## Sc2Al2BiSb (I4mm)
PET-OMat-S (machine-learned potential) results
single-crystal elastic constant C44: 7.71 GPa
Hill-averaged Poisson ratio: 0.371
longitudinal sound velocity vl (polycrystalline): 3.766 km s⁻¹
polycrystalline shear wave velocity: 1.706 km s⁻¹
Debye temperature from elastic constants: 202.1 K

## Cu4RuTi3 (P4/mmm)
MACE-MPA-0 (machine-learned potential) results
single-crystal elastic constant C44: 63.71 GPa
Hill-averaged Poisson ratio: 0.339
longitudinal sound velocity vl (polycrystalline): 5.500 km s⁻¹
polycrystalline shear wave velocity: 2.718 km s⁻¹
Debye temperature from elastic constants: 378.7 K